DFT results

When Ca₃Sc₂O₆ [I4/mmm, No. 139] is calculated with r²SCAN, the mean electron mass is 1.51 electron masses.
We ran r2SCAN+D4 on BaLaAuS₂Se [Cmcm, No. 63] and found that its mean electron mass is 0.88 electron masses.